Computed values

GLLB-SC run on LiZnCl₃ (Cmc2₁), 2D sheet, 3 layers finished: m_e* = 0.50 m_e